DFT results

We ran LAK ΔSCF on r2SCAN geometries on an O atom (bonded to 2 Al at 1.81 Å and 1 W at 2.12 Å; 2.1 Å into the amorphous Al2O3 from the electrode's outer plane) in a stack of W(110)/amorphous Al2O3/W(110) stack (remark: atoms' shifts narrowly missed their lab check; one small model of the interface; the stack has a lower, rebuilt form; the oxide's binding energies are probably too high) and found that its core-level O 1s binding energy (from the Fermi level, calibrated to one measured line) is 530.35 eV.

When Cl_N in wurtzite AlN in P63mc, hexagonal (q = +2, defect density 1×10²⁰ cm⁻³, without phonon-carrier scattering, orientational average) is calculated with HSE06 (partly with r2SCAN force constants) + T-matrix and Boltzmann transport (remark: the same calculation in r2SCAN missed its lab check on dopants that give free carriers), the lattice thermal conductivity at 300 K (with only the defect's mass change) is 269 W/(m K).